Computed values

tetragonal NbNi₂In in P4/mmm by r2SCAN => D(E) averaged from about 0.2 eV below to about 0.2 eV above E_F 0.655 states/eV per atom, avg. Fermi velocity v_F 3.408 10⁵ m/s, isotropically averaged Drude plasma energy 4.378 eV, in-plane Drude plasma frequency 3.959 eV, bare c-axis plasma frequency ω_p,c 5.113 eV, direction-averaged ρλ 12.67 10⁻¹⁶ Ω m²
rhombohedral HfCoNiSi₃ in R3m, +1% biaxial strain in the (0001) plane by SCAN => D(E) averaged from about 0.2 eV below to about 0.2 eV above E_F 0.333 states/eV per atom
monoclinic Pt₃TeS₃Se₂ in Cm by HSE06+D3(BJ) => D(E) averaged from about 0.2 eV below to about 0.2 eV above E_F 0.127 states/eV per atom
rhombohedral HfNbC₂ in R3̄m, +3% biaxial strain in the (11-20) plane by HSE06 (remark: doubtful: the average over energy may be far from the value at the Fermi level itself, and can even change the other way) => D(E) averaged from about 0.2 eV below to about 0.2 eV above E_F 0.286 states/eV per atom